magnesium hafnium titanium nitride (Mg2HfTiN4) (P2/m), n-type conduction / r²SCAN + spin-orbit coupling (remark: The undoped crystal's own electrons and holes change the coefficient by 10 μV/K or more up to 10¹⁸ per cm³ at 900 K, and the second set's often at heavier doping and lower temperature too. Those values hang on the gap, and on giving electrons and holes the same relaxation time. r2SCAN usually makes a gap too narrow. HSE06 gives these bands a gap of 1.54 eV) / thermoelectric power at 300 K and a carrier density of 1e+18 cm⁻³: -473 uV/K / thermoelectric power at 300 K and a carrier density of 1e+19 cm⁻³: -282 uV/K / thermoelectric power at 300 K and a carrier density of 1e+20 cm⁻³: -128 uV/K / thermoelectric power at 300 K and a carrier density of 1e+21 cm⁻³: -42 uV/K
wolframite-type scandium orthotantalate, 600 K / r²SCAN / 100 × F_cubic/F_harmonic at classical thermal displacements: 20 / percentage contribution of four-phonon processes to the scattering of heat-carrying phonons: 7 / wave-like tunneling share of κ_L in percent: 14
CdSnAsP (I212121) / r²SCAN and r²SCAN+rVV10 / ε_inf: 12.3 / ε_ion: 2.71 / optical index n: 3.51 / optical birefringence: 0.086 / sub-gap reflectivity R: 0.310 / electronic polarizability: 20.0 Å³ per formula unit
silver(I) sulfide (Cmcm) / r²SCAN + spin-orbit coupling / Seebeck coefficient S (undoped, DOS scattering, 900 K): -798 uV/K
BaMgS2 (Pmmn), at 600 K / r²SCAN+rVV10 / phonon frequency at which cumulative κ_lat reaches 50% of the total: 49 cm⁻¹ / phonon frequency at which cumulative κ_lat reaches 90% of the total: 245 cm⁻¹
Co2(TeO3)Cl2 (P21/m), 300 K / r²SCAN+U+rVV10 / phonon frequency below which 50% of the heat is carried for a grain size of 100 nm: 54 cm⁻¹ / phonon frequency below which 90% of the heat is carried for a grain size of 100 nm: 183 cm⁻¹
Nowotny–Juza lithium zinc nitride / r²SCAN / largest squared electromechanical coupling factor for thickness-shear vibration: 1.0 % / max. e31,f (clamped film): 0.37 C/m² / energy-harvesting figure of merit FOM_max: 1.1 GPa
La3VO6 (Cmc21) / r²SCAN+U / rms displacement of O along the a axis at 298 K: 0.097 Å / rms displacement u_rms of O along [010] at T = 298 K: 0.092 Å / √⟨u_c²⟩ of O at 298 K: 0.089 Å